HSE06 predicts that caesium silver bismuth iodide [#87] has a theoretical electronic band gap of 1.7 eV.
r2SCAN predicts that the Pr-Lu-Au compound Pr₂Lu₃Au₄ [#193] has a ρ of 11.44 g/cm3, a decomposition energy ΔEd (compound minus competing phases) of 121 meV/atom and a D(EF) of 0.77 per eV per atom.